Calculated properties

3C-SiC [F-43m], Sc on C's site, charge +3, Sc relaxed off the site, like an interstitial beside a vacancy by HSE06 (remark: from a small supercell, whose images affect the defect strongly; rough, as an atom is too loosely held to be harmonic) => stretching force constant between Sc and Si (the 2 nearest Si among the neighbors of Sc and of its starting site) 15.8 eV/Å², stretching force constant between Sc and C (the 4 nearest C among the neighbors of Sc and of its starting site) 2.3 eV/Å², stretching force constant between Sc and Si (the 3rd to 4th nearest Si among the neighbors of Sc and of its starting site) 5.1 eV/Å²